First-principles data

At the r²SCAN level, a TiNb$_2$C$_2$(10$\bar{1}$) slab (space group No. 15) (remark: on (10−1), with the saddle 0.41 eV below the gas) shows a r2SCAN E$_{act}$ for surface dissociation of NH$_3$ (gas-phase initial state) of 0.00 eV.
At the r²SCAN level, a DyCoSi$_2$(131) slab (space group No. 63) (remark: on (131), with the saddle 0.04 eV below the gas) shows a r2SCAN E$_{act}$ for surface dissociation of NH$_3$ (gas-phase initial state) of 0.00 eV.
At the r²SCAN level, a Zr$_9$Mo$_4$B(10$\bar{1}$0) slab (space group No. 194) (remark: on the first side of (10−10), with the saddle 0.62 eV below the gas) shows a r2SCAN E$_{act}$ for surface dissociation of NH$_3$ (gas-phase initial state) of 0.00 eV.
At the r²SCAN level, a Ca$_2$AlGe$_2$(010) slab (space group No. 72) (remark: on (010), N next to Ca, H to Ca and Ge) shows a r2SCAN E$_{act}$ for surface dissociation of NH$_3$ (gas-phase initial state) of 0.44 eV, a r2SCAN E$_{act}$ for NH$_3$_ads dissociation of 1.27 eV and a r²SCAN transition state energy for dissociative chemisorption of NH$_3$ of 0.443 eV.
According to r²SCAN, an Y$_5$NiS$_4$(001) slab (space group No. 87) (remark: on (001), with the saddle 0.35 eV below the gas) has a r2SCAN E$_{act}$ for surface dissociation of NH$_3$ (gas-phase initial state) of 0.00 eV.
According to r²SCAN, a full-Heusler Co$_2$CrAl(110) slab (remark: on (110), with the saddle 0.37 eV below the gas) has a r2SCAN E$_{act}$ for surface dissociation of NH$_3$ (gas-phase initial state) of 0.00 eV.
At the r²SCAN level, a La$_4$Ge$_7$(110) slab (space group No. 20) (remark: on the second side of (110), with the saddle 0.03 eV below the gas) shows a r2SCAN E$_{act}$ for surface dissociation of NH$_3$ (gas-phase initial state) of 0.00 eV.
According to r²SCAN, a Li$_4$Tb$_3$Sn$_4$(011) slab (space group No. 71) (remark: on (011), with the saddle 0.05 eV below the gas) has a r2SCAN E$_{act}$ for surface dissociation of NH$_3$ (gas-phase initial state) of 0.00 eV.
According to r²SCAN, a La$_4$Co$_2$Sn$_5$(001) slab (space group No. 38) (remark: on the La side of (001), N next to La, H to La and Sn) has a r2SCAN E$_{act}$ for surface dissociation of NH$_3$ (gas-phase initial state) of 0.40 eV, a r2SCAN E$_{act}$ for NH$_3$_ads dissociation of 1.11 eV and a r²SCAN transition state energy for dissociative chemisorption of NH$_3$ of 0.404 eV.
At the r²SCAN level, an InTi$_3$N$_2$(0001) slab (space group No. 194) (remark: on (0001), N next to In and Ti, H to Ti) shows a r2SCAN E$_{act}$ for surface dissociation of NH$_3$ (gas-phase initial state) of 0.34 eV, a r2SCAN E$_{act}$ for NH$_3$_ads dissociation of 0.87 eV, a r²SCAN transition state energy for dissociative chemisorption of NH$_3$ of 0.341 eV and an E$_{ads}$(dissociated NH$_3$, adjacent fragments, r2SCAN) of -1.27 eV.
At the r²SCAN level, a Zn$_3$GaO$_4$(112) slab (space group No. 121) (remark: on the Zn3Ga side of (112), with the saddle 0.12 eV below the gas) shows a r2SCAN E$_{act}$ for surface dissociation of NH$_3$ (gas-phase initial state) of 0.00 eV.
According to r²SCAN, a Tb$_2$SeS(01$\bar{1}$2) slab (space group No. 160) (remark: on the Tb side of (01−12), with the saddle 0.47 eV below the gas) has a r2SCAN E$_{act}$ for surface dissociation of NH$_3$ (gas-phase initial state) of 0.00 eV.
According to r²SCAN, a SmCoSi$_2$(131) slab (space group No. 63) (remark: on (131), with the saddle 0.37 eV below the gas) has a r2SCAN E$_{act}$ for surface dissociation of NH$_3$ (gas-phase initial state) of 0.00 eV.
According to r²SCAN, the (11-22) surface of Th5Pb4 (space group P63/mcm) (remark: on (11−22), with the saddle 0.40 eV below the gas) has a r2SCAN E$_{act}$ for surface dissociation of NH$_3$ (gas-phase initial state) of 0.00 eV.
At the r²SCAN level, a Hf$_2$Bi(001) slab (space group No. 12) (remark: on (001), with the saddle 0.12 eV below the gas) shows a r2SCAN E$_{act}$ for surface dissociation of NH$_3$ (gas-phase initial state) of 0.00 eV.
According to r²SCAN, a Sc$_3$SiS$_2$(103) slab (space group No. 71) (remark: on (103), N next to Sc, H to Sc and Si) has a r2SCAN E$_{act}$ for surface dissociation of NH$_3$ (gas-phase initial state) of 0.11 eV, a r2SCAN E$_{act}$ for NH$_3$_ads dissociation of 1.05 eV, a r²SCAN transition state energy for dissociative chemisorption of NH$_3$ of 0.111 eV and an E$_{ads}$(dissociated NH$_3$, adjacent fragments, r2SCAN) of -0.39 eV.